Simulation summary

Q: What does r2SCAN give for MgPt3Zn2 (space group Cmmm)?
A: The unscreened plasma energy of free electrons is 6.92 eV, the least unscreened plasma energy over polarisations is 6.30 eV, the lowest plasmon is 16.30 eV, the plasmonic quality −ε1/ε2 at 633 nm is 0.41, the sunlight absorbed by an opaque piece is 34 % and the daylight through a 10 nm film is 30 %.

Task: estimate the r2SCAN result for Au7 Ca2 Zn2 (space group C2/m).
Answer: mean Bader charge (Ca) 1.48 e, mean Bader charge (Au) -0.57 e and mean Bader charge (Zn) 0.50 e

Task: estimate the r2SCAN result for Pd1 Sc2 Sn1 (space group P21/m).
Answer: shear modulus 41.0 GPa, Young's modulus 107 GPa, Poisson ratio 0.30, density 6.24 g/cm³, hydrostatic bulk modulus 88.1 GPa and universal anisotropy index 1.3

Q: What does r2SCAN give for Mg2 Zr1 (space group I4/mmm)?
A: The energy of formation is 0.00 eV per atom.